Relaxed structures from a DFT study of interstitial H near the interface of HfSiO4 on Si(001)

They can include metastable forms and reference structures, such as a clean host or a free molecule. Learned potentials proposed many of the starting structures, and made any amorphous part.

A periodic cell (H5Hf19O88Si123, charge -1), relaxed in HSE06:
235
Lattice="10.8885 0 0 0 10.8885 0 -1.2979 0.0441 32.6726" pbc="T T T"
O 1.214 3.943 0.12
O 9.304 1.388 0.171
O 3.64 6.835 0.179
Si 0.253 5.235 0.452
Si 4.841 5.763 0.473
Si 5.633 10.25 0.499
Si 8.162 2.476 0.631
Si 2.532 7.924 0.719
Si 7.439 8.667 0.689
Si 10.377 0.325 0.823
Si 2.272 2.886 0.803
Si 9.348 4.177 1.75
Si 6.511 1.247 1.784
Si 6.464 6.87 1.826
Si 3.849 4.152 1.941
Si 3.82 9.535 1.865
Si 9.165 9.582 1.982
Si 1.039 1.45 2.139
Si 1.096 6.734 2.071
Si 7.905 5.486 3.106
Si 5.209 2.689 3.168
Si 2.477 0.007 3.264
Si 7.835 0.043 3.341
Si 10.575 2.882 3.349
Si 5.114 8.158 3.288
Si 10.562 8.172 3.259
Si 2.498 5.44 3.402
Si 6.572 4.094 4.515
Si 3.822 1.392 4.598
Si 9.223 1.442 4.638
Si 9.197 6.815 4.591
Si 1.087 9.533 4.593
Si 6.479 9.536 4.649
Si 1.086 4.127 4.725
Si 3.821 6.837 4.71
Si 10.618 0.042 5.933
Si 5.221 5.438 5.948
Si 5.143 0.032 5.989
Si 2.454 2.719 5.995
Si 7.877 2.784 5.982
Si 10.58 5.505 5.994
Si 2.428 8.207 6.004
Si 7.862 8.174 5.974
Si 1.081 1.365 7.346
Si 6.52 1.402 7.318
Si 3.829 4.105 7.307
Si 1.058 6.854 7.34
Si 9.252 9.561 7.286
Si 9.242 4.126 7.354
Si 6.531 6.807 7.355
Si 3.787 9.569 7.362
Si 7.889 0.025 8.644
Si 2.45 5.476 8.642
Si 2.432 0.027 8.728
Si -0.279 2.748 8.69
Si 5.174 2.759 8.676
Si 7.893 5.469 8.729
Si -0.291 8.22 8.675
Si 5.157 8.186 8.695
Si 3.827 1.411 10.034
Si 9.221 1.379 10.025
Si 1.112 4.122 10.018
Si 3.776 6.825 10.041
Si 9.258 6.863 10.047
Si 6.548 9.557 10.029
Si 6.513 4.101 10.068
Si 1.064 9.54 10.064
Si -0.315 0.018 11.377
Si 5.193 0.047 11.372
Si 7.855 2.708 11.412
Si 2.498 2.794 11.38
Si -0.246 5.497 11.36
Si 5.145 5.482 11.4
Si 2.425 8.175 11.423
Si 7.893 8.202 11.415
Si 1.106 1.394 12.621
Si 9.252 4.127 12.647
Si 3.841 9.567 12.7
Si 6.495 1.362 12.834
Si 3.837 4.133 12.816
Si 1.074 6.813 12.809
Si 6.502 6.841 12.752
Si 9.234 9.569 12.792
Si -0.231 2.769 13.915
Si 2.455 0.056 13.976
Si 7.862 5.413 14.025
Si -0.317 8.182 14.143
Si 5.181 8.257 14.12
Si 5.165 2.76 14.22
Si 2.476 5.487 14.184
Si 7.851 10.871 14.199
Si 9.315 1.46 15.28
Si 1.06 4.052 15.393
Si 9.092 6.835 15.413
Si 1.163 9.574 15.357
Si 3.683 1.393 15.475
Si 3.87 6.885 15.518
Si 6.617 4.086 15.554
Si 6.529 9.496 15.669
Si -0.114 0.201 16.561
Si -0.49 5.318 16.561
Si 5.634 5.888 16.683
Si 2.023 2.453 16.842
Si 8.364 2.98 16.787
Si 2.745 8.541 16.78
Si 4.907 10.802 16.796
Si 7.333 7.549 16.879
O 9.37 4.216 17.208
O 0.921 1.277 17.303
O 3.849 9.659 17.476
H 10.011 10.334 17.581
O 0.314 6.196 17.655
O 5.376 0.818 18.082
O 8.206 2.086 18.105
H 5.244 5.521 18.065
O 2.074 8.213 18.226
O 2.381 2.996 18.316
O 7.643 7.536 18.484
Hf 0.594 7.192 19.288
O 3.181 0.669 19.581
Si 4.811 1.019 19.582
O 9.916 8.577 19.738
O -0.345 0.473 19.779
Hf 3.212 9.435 19.845
Hf 8.842 1.755 19.969
Hf 1.542 2.144 19.961
O 9.838 5.914 20.013
O 4.178 7.751 19.978
O 5.111 2.477 20.182
O -0.088 3.298 20.156
O 4.371 5.08 20.228
O 7.514 0.424 20.31
O 1.98 6.292 20.282
O 1.27 9.252 20.257
Hf 8.247 7.305 20.367
O 8.359 3.679 20.465
Si -0.231 9.872 20.454
O 5.225 10.569 20.455
Si 9.748 4.425 20.74
Si 3.554 6.416 20.68
O 2.737 3.216 21.049
Si 4.28 3.651 20.977
O 7.592 9.007 21.256
Si 6.634 10.392 21.447
O 7.063 6.241 21.654
O 1.399 0.97 21.768
O 3.197 9.762 21.953
O -0.615 9.924 22.011
O 9.346 1.674 22.099
O 3.665 6.663 22.249
O -0.881 4.781 22.309
O 9.298 7.388 22.333
O 4.932 3.886 22.473
Si 2.671 0.301 22.581
O 5.743 9.281 22.603
O 6.944 0.592 22.664
O 3.815 1.363 22.865
Si 8.056 1.682 23.144
Si 9.677 6.083 23.231
Hf 7.354 8.023 23.19
Hf -0.181 0.382 23.298
Hf 6.572 5.035 23.343
Hf 4.16 8.225 23.347
O 7.394 3.136 23.375
O 5.74 6.988 23.895
O 1.823 10.828 23.903
O 8.259 5.932 24.045
O 2.134 8.004 24.043
Hf 4.508 2.7 24.178
O 0.036 6.281 24.21
O 8.958 1.01 24.358
O 7.856 9.169 24.62
Si 1.326 6.903 24.947
O -0.237 10.022 24.925
O 5.609 1.356 25.02
O 5.586 4.391 25.133
O 3.975 9.306 25.179
O 2.949 3.181 25.263
O 2.362 5.713 25.325
Hf 1.791 9.563 25.63
Hf 8.873 10.284 25.851
Si 2.458 4.379 26.234
O 0.963 7.83 26.211
O 1.562 0.503 26.43
Si 5.973 1.132 26.562
Si 4.466 9.379 26.736
O 7.521 0.741 26.81
O 1.017 4.19 26.965
O 5.482 8.175 27.105
O 5.139 10.775 27.117
O -0.969 0.821 27.178
Hf 5.65 4.444 27.201
O 5.696 2.528 27.3
O 8.91 8.957 27.32
O 3.531 4.545 27.463
O 3.047 9.325 27.511
Si 0.551 0.657 27.631
O 7.542 4.847 27.686
H 0.726 10.316 28.44
O 1.028 1.944 28.552
Si 5.67 7.643 28.648
O 9.461 3.27 28.735
O 5.067 6.131 28.651
Hf 8.441 1.116 28.759
Hf 0.509 4.053 28.805
Si 8.373 8.834 28.829
Si 8.572 4.662 28.915
O -0.976 5.631 29.036
O 7.256 7.645 29.007
O 3.462 0.85 29.108
O 7.702 10.22 29.25
O 5.198 3.803 29.59
O 1.55 5.688 29.643
O 4.755 8.535 29.61
Si 2.241 1.669 29.689
Hf 3.608 5.005 29.735
O 7.119 2.063 29.82
O 9.699 8.531 29.804
Hf 3.243 9.801 29.76
O -0.945 0.643 29.859
O 1.535 8.748 29.949
O 2.329 3.286 29.974
O 7.673 4.567 30.27
Si 6.525 3.398 30.431
Hf 0.123 7.051 30.363
O 1.615 0.58 30.723
Hf 0.055 10.157 30.76
O 3.936 5.366 31.625
O 3.882 10.258 31.625
O -0.976 6.064 31.711
O 6.168 3.209 31.996
O 0.393 8.323 32.044
H 6.591 8.327 31.997
H 1.662 2.192 32.4
O -0.88 10.561 32.41

A periodic cell (H5Hf19O88Si123, charge -1), relaxed in HSE06:
235
Lattice="10.8885 0 0 0 10.8885 0 -1.2979 0.0441 32.6726" pbc="T T T"
O 1.207 3.929 0.125
O 3.598 6.825 0.126
O 9.274 1.411 0.174
Si 0.259 5.226 0.472
Si 4.824 5.777 0.453
Si 5.652 10.242 0.509
Si 8.138 2.495 0.637
Si 10.376 0.324 0.714
Si 2.526 7.933 0.716
Si 7.449 8.652 0.686
Si 2.285 2.878 0.787
Si 6.51 1.246 1.789
Si 9.345 4.177 1.752
Si 6.455 6.866 1.819
Si 3.854 4.154 1.927
Si 3.836 9.521 1.868
Si 9.203 9.576 1.931
Si 1.047 1.408 2.078
Si 1.111 6.729 2.079
Si 7.898 5.483 3.102
Si 5.207 2.689 3.165
Si 10.571 8.17 3.248
Si 2.479 10.883 3.25
Si 7.866 0.033 3.31
Si 10.589 2.848 3.312
Si 5.123 8.149 3.292
Si 2.512 5.431 3.401
Si 6.574 4.088 4.513
Si 3.82 1.387 4.586
Si 9.236 1.431 4.624
Si 9.197 6.816 4.579
Si 1.092 9.525 4.587
Si 6.501 9.533 4.63
Si 1.09 4.105 4.7
Si 3.829 6.828 4.713
Si 10.625 0.035 5.928
Si 5.154 0.027 5.969
Si 2.455 2.712 5.989
Si 7.887 2.774 5.969
Si 5.228 5.431 5.95
Si 10.584 5.492 5.97
Si 2.433 8.2 5.999
Si 7.869 8.171 5.97
Si 1.085 1.359 7.342
Si 6.525 1.396 7.307
Si 3.831 4.097 7.303
Si 9.248 4.12 7.343
Si 1.06 6.841 7.327
Si 3.797 9.565 7.35
Si 9.258 9.555 7.282
Si 6.538 6.803 7.352
Si 7.893 0.02 8.638
Si 2.452 5.47 8.637
Si 2.44 0.021 8.72
Si -0.275 2.743 8.684
Si 5.179 2.752 8.669
Si 7.9 5.463 8.723
Si -0.286 8.21 8.668
Si 5.161 8.183 8.69
Si 3.831 1.406 10.03
Si 9.223 1.376 10.02
Si 1.115 4.117 10.014
Si 3.778 6.822 10.036
Si 9.262 6.858 10.043
Si 6.551 9.554 10.026
Si 6.517 4.097 10.062
Si 1.069 9.533 10.056
Si 5.195 0.042 11.37
Si 7.857 2.705 11.409
Si 2.501 2.789 11.377
Si -0.243 5.492 11.357
Si 5.148 5.479 11.396
Si 2.428 8.172 11.421
Si 7.895 8.197 11.412
Si -0.311 10.902 11.37
Si 1.107 1.391 12.619
Si 9.253 4.124 12.646
Si 3.842 9.564 12.701
Si 6.495 1.36 12.832
Si 3.839 4.131 12.813
Si 1.076 6.809 12.808
Si 6.502 6.839 12.751
Si 9.236 9.566 12.788
Si -0.23 2.767 13.914
Si 2.456 0.054 13.978
Si 7.863 5.412 14.024
Si -0.315 8.178 14.14
Si 5.18 8.254 14.122
Si 5.166 2.758 14.219
Si 2.478 5.486 14.185
Si 7.851 10.868 14.196
Si 9.312 1.458 15.278
Si 1.059 4.052 15.393
Si 9.092 6.834 15.413
Si 1.163 9.57 15.356
Si 3.681 1.395 15.478
Si 3.867 6.886 15.524
Si 6.617 4.087 15.553
Si 6.527 9.498 15.67
Si -0.119 0.195 16.556
Si -0.49 5.319 16.563
Si 5.634 5.888 16.684
Si 2.017 2.452 16.846
Si 8.363 2.979 16.786
Si 2.742 8.545 16.791
Si 4.904 10.804 16.802
Si 7.332 7.551 16.881
O 9.371 4.214 17.207
O 0.917 1.271 17.292
O 3.846 9.662 17.478
H 10.01 10.331 17.58
O 0.31 6.196 17.66
O 5.367 0.822 18.089
O 8.202 2.088 18.105
H 5.247 5.518 18.066
O 2.064 8.225 18.234
O 2.359 2.995 18.323
O 7.641 7.541 18.486
Hf 0.587 7.2 19.291
O 3.167 0.679 19.586
Si 4.798 1.028 19.586
O 9.91 8.589 19.742
O -0.351 0.486 19.785
Hf 3.202 9.452 19.883
Hf 8.827 1.762 19.976
Hf 1.531 2.151 19.977
O 9.829 5.923 20.018
O 4.165 7.765 19.99
O 5.098 2.487 20.186
O -0.098 3.307 20.167
O 4.358 5.089 20.226
O 7.491 0.437 20.314
O 1.97 6.303 20.29
O 1.261 9.263 20.271
Hf 8.241 7.316 20.374
O 8.349 3.688 20.465
Si -0.24 9.883 20.46
O 5.203 10.576 20.465
Si 9.737 4.434 20.746
Si 3.544 6.425 20.686
Si 4.269 3.663 20.982
O 2.727 3.227 21.058
O 7.577 9.016 21.259
Si 6.614 10.397 21.454
O 7.055 6.249 21.655
O 1.391 0.98 21.796
O 3.171 9.783 21.995
O -0.627 9.941 22.013
O 9.326 1.683 22.104
O 9.992 4.793 22.315
O 3.661 6.665 22.255
O 9.286 7.4 22.341
O 4.924 3.904 22.474
Si 2.661 0.328 22.627
O 5.721 9.282 22.606
O 6.926 0.592 22.671
O 3.818 1.385 22.87
Si 8.036 1.686 23.148
Si 9.67 6.096 23.239
Hf 7.334 8.033 23.194
Hf -0.192 0.398 23.304
Hf 6.565 5.051 23.344
O 7.365 3.135 23.38
Hf 4.134 8.225 23.366
O 5.727 6.989 23.901
O 2.117 8.003 24.029
O 1.825 10.907 23.977
O 8.25 5.94 24.051
Hf 4.527 2.713 24.182
O 0.025 6.285 24.222
O 8.938 1.016 24.362
O 7.815 9.176 24.631
Si 1.324 6.912 24.947
O -0.258 9.994 24.876
O 5.607 1.347 25.021
O 5.601 4.397 25.145
O 3.951 9.282 25.213
O 2.97 3.184 25.273
O 2.362 5.718 25.324
Hf 1.756 9.589 25.68
Hf 8.882 10.284 25.831
Si 2.477 4.389 26.237
O 0.963 7.829 26.221
Si 5.941 1.122 26.566
O 1.391 0.317 26.683
O 7.484 0.713 26.839
Si 4.472 9.346 26.758
O 1.043 4.189 26.976
O -1.017 0.807 27.13
O 5.54 8.182 27.115
O 5.104 10.77 27.115
Hf 5.682 4.442 27.212
O 5.691 2.521 27.304
O 8.929 8.966 27.315
O 3.558 4.561 27.463
O 3.09 9.253 27.584
O 7.584 4.808 27.706
Si 0.366 0.546 27.936
O 1.103 1.928 28.568
O 5.116 6.128 28.648
H 0.822 10.14 28.58
Hf 8.415 1.093 28.704
Si 5.731 7.635 28.652
O 9.496 3.225 28.754
Hf 0.558 4.001 28.812
Si 8.44 8.81 28.832
Si 8.618 4.625 28.934
O 7.319 7.631 29.008
O -0.927 5.587 29.066
O 3.549 0.817 29.156
O 7.813 10.201 29.33
O -0.723 0.585 29.494
O 5.247 3.804 29.572
O 4.846 8.528 29.64
Si 2.316 1.647 29.688
Hf 3.644 4.996 29.729
O 1.587 5.642 29.659
O 7.156 2.042 29.841
O -1.1 8.479 29.761
Hf 3.305 9.757 29.765
O 2.414 3.263 29.981
O 1.632 8.639 30.051
O 7.72 4.54 30.291
Si 6.555 3.387 30.435
Hf 0.179 7.002 30.393
O 1.652 0.556 30.718
Hf 0.14 10.098 30.678
O 3.958 5.378 31.618
O 3.915 10.241 31.636
O -0.95 6.071 31.74
O 6.155 3.215 31.991
H 6.574 8.31 31.987
O 0.345 8.392 32.081
O -1 10.698 32.135
H 1.679 2.212 32.367

A periodic cell (H4Hf19O88Si123), relaxed in r2SCAN:
234
Lattice="10.8885 0 0 0 10.8885 0 -1.2979 0.0441 32.6726" pbc="T T T"
O 1.277 4.037 0.044
O 9.268 1.407 0.073
O 3.723 6.844 0.177
Si 0.253 5.274 0.47
Si 4.888 5.747 0.514
Si 10.408 0.334 0.621
Si 8.15 2.484 0.628
Si 5.906 10.439 0.595
Si 2.319 2.95 0.733
Si 2.624 7.944 0.689
Si 7.525 8.67 0.706
Si 9.373 4.182 1.722
Si 3.929 9.618 1.733
Si 6.532 6.872 1.814
Si 9.284 9.612 1.931
Si 6.641 1.317 1.977
Si 1.078 1.443 1.987
Si 3.886 4.154 1.957
Si 1.172 6.766 2.053
Si 7.963 5.5 3.107
Si 2.539 0.044 3.168
Si 5.245 2.737 3.237
Si 5.186 8.221 3.226
Si 10.646 8.201 3.242
Si 10.632 2.852 3.277
Si 7.995 0.041 3.395
Si 2.554 5.468 3.402
Si 6.631 4.138 4.542
Si 3.848 1.397 4.59
Si 9.264 6.84 4.573
Si 6.557 9.548 4.636
Si 1.171 9.573 4.557
Si 9.334 1.464 4.669
Si 1.125 4.124 4.679
Si 3.89 6.89 4.673
Si -0.175 0.058 5.947
Si 5.273 5.49 5.947
Si 5.197 0.042 5.969
Si 2.49 2.736 5.985
Si 7.942 2.801 5.982
Si 10.632 5.506 5.97
Si 2.491 8.236 5.983
Si 7.921 8.18 5.972
Si 6.569 1.417 7.305
Si 3.873 4.132 7.288
Si 1.113 6.866 7.312
Si 9.312 9.576 7.276
Si 1.145 1.386 7.367
Si 9.296 4.146 7.358
Si 6.587 6.83 7.368
Si 3.846 9.584 7.359
Si 7.935 0.036 8.637
Si 2.492 5.492 8.637
Si 2.493 0.039 8.737
Si -0.234 2.762 8.7
Si 5.219 2.778 8.661
Si 7.941 5.481 8.737
Si -0.241 8.223 8.665
Si 5.205 8.203 8.705
Si 3.881 1.429 10.037
Si 9.257 1.389 10.029
Si 1.155 4.14 10.025
Si 3.816 6.836 10.047
Si 6.593 9.574 10.038
Si 6.551 4.114 10.071
Si 9.303 6.877 10.052
Si 1.108 9.545 10.06
Si -0.281 0.019 11.377
Si 5.231 0.059 11.386
Si 7.885 2.716 11.419
Si 2.538 2.801 11.384
Si -0.209 5.51 11.373
Si 5.178 5.488 11.412
Si 2.459 8.182 11.432
Si 7.93 8.21 11.425
Si 1.143 1.393 12.619
Si 9.283 4.135 12.655
Si 3.867 9.577 12.714
Si 3.865 4.14 12.832
Si 1.106 6.824 12.83
Si 6.53 6.853 12.766
Si 9.269 9.574 12.806
Si 6.525 1.374 12.851
Si -0.192 2.769 13.91
Si 2.468 0.053 14
Si 7.886 5.416 14.037
Si 5.195 8.265 14.141
Si 5.178 2.756 14.243
Si 2.498 5.488 14.207
Si -0.288 8.188 14.172
Si 7.881 10.88 14.21
Si 9.357 1.466 15.274
Si 1.078 4.045 15.411
Si 9.116 6.835 15.432
Si 1.182 9.581 15.41
Si 3.681 1.393 15.505
Si 6.628 4.09 15.566
Si 3.88 6.887 15.55
Si 6.541 9.522 15.684
Si -0.108 0.211 16.605
Si -0.477 5.303 16.579
Si 5.647 5.887 16.708
Si 8.38 2.975 16.765
Si 2.759 8.533 16.835
Si 4.904 10.806 16.827
Si 2.026 2.459 16.893
Si 7.334 7.564 16.859
O 9.383 4.203 17.247
O 0.91 1.289 17.395
O 3.871 9.644 17.535
H 9.986 10.347 17.604
O 0.365 6.17 17.661
O 8.203 2.014 18.043
O 5.327 0.865 18.104
H 5.282 5.543 18.106
O 2.095 8.206 18.3
O 2.38 2.999 18.377
O 7.617 7.563 18.474
Hf 0.579 7.162 19.304
O 3.106 0.645 19.614
Si 4.736 1.01 19.598
O 9.911 8.547 19.744
O -0.351 0.434 19.825
Hf 8.799 1.704 19.906
O 9.781 5.868 19.944
Hf 3.181 9.415 19.913
Hf 1.475 2.079 19.952
O -0.177 3.225 20.081
O 7.462 0.376 20.243
O 4.107 7.729 20.192
O 5.035 2.443 20.257
O 4.271 5.047 20.281
Hf 8.227 7.282 20.326
O 8.262 3.618 20.36
O 1.892 6.253 20.374
O 1.25 9.22 20.354
O 5.157 10.523 20.425
Si -0.258 9.83 20.501
Si 9.655 4.365 20.636
Si 3.457 6.357 20.818
Si 4.172 3.613 21.023
O 2.632 3.156 21.089
O 7.648 8.998 21.223
Si 6.597 10.331 21.376
O 7.031 6.205 21.618
O 1.299 0.947 21.896
O 9.24 1.651 22.087
O 3.133 9.786 22.074
O -0.68 9.895 22.061
O 9.875 4.674 22.215
O 9.278 7.339 22.293
O 3.558 6.528 22.398
O 4.82 3.88 22.52
O 5.759 9.183 22.461
O 6.829 0.554 22.596
Si 2.564 0.29 22.745
O 3.693 1.384 22.974
Si 7.906 1.67 23.081
Si 9.65 5.992 23.135
Hf 7.357 7.998 23.157
Hf -0.305 0.421 23.289
O 7.24 3.108 23.339
Hf 6.51 5.056 23.291
Hf 4.16 8.236 23.3
O 0.143 6.134 23.931
O 5.766 6.943 23.85
O 8.262 5.867 24.009
O 1.719 10.854 24.11
Hf 4.447 2.719 24.222
O 2.188 8.012 24.187
O 8.754 1.023 24.346
O 7.78 9.107 24.684
Si 1.279 6.806 24.848
O 4.553 9.355 24.911
O -0.448 10.101 24.949
O 5.518 1.278 25.012
O 5.527 4.39 25.183
O 2.311 5.658 25.325
O 2.898 3.123 25.389
Hf 1.442 9.398 25.718
Hf 8.681 10.387 25.798
O 0.573 7.643 26.033
Si 2.386 4.373 26.288
Si 4.491 9.269 26.502
Si 5.752 1.12 26.567
O 7.322 0.847 26.912
O 2.992 8.997 26.908
O 9.75 1.185 27.009
O 0.945 4.199 27.034
O 5.479 8.12 27.094
Hf 5.508 4.423 27.208
O 5.019 10.705 27.222
O 5.38 2.505 27.276
O 1.002 10.494 27.313
O 3.455 4.639 27.511
O 8.682 9.463 27.598
O 7.413 4.684 27.785
Si 0.104 0.716 27.9
O 1.097 1.912 28.451
Hf 8.342 1.122 28.649
Si 5.526 7.786 28.689
O 9.323 3.063 28.903
Hf 0.466 3.991 28.874
O 4.813 6.358 28.906
Si 8.454 4.498 28.999
O 7.12 7.712 29.042
Si 8.163 8.954 29.05
O -1.118 5.474 29.06
O 3.735 1.161 29.227
O -0.757 0.314 29.267
O 5.09 3.862 29.544
O 4.871 9.007 29.524
O 7.368 10.346 29.544
O 0.966 8.499 29.557
Si 2.291 1.653 29.66
O 6.713 1.85 29.729
O 1.41 5.62 29.691
Hf 3.475 5.081 29.8
Hf 5.248 10.904 29.831
O 2.236 3.28 29.973
O 9.366 8.549 30.037
Hf -0.093 7.019 30.278
Si 6.312 3.297 30.431
O 7.58 4.324 30.356
O 1.614 0.572 30.63
Hf 0.258 9.979 30.661
O 4.722 0.06 31.681
O 3.936 5.286 31.671
O -1.172 6.145 31.771
O 5.991 3.047 31.986
O 0.518 8.363 31.991
H 6.624 8.406 31.972
O -1.024 10.685 32.014
H 1.737 2.29 32.322
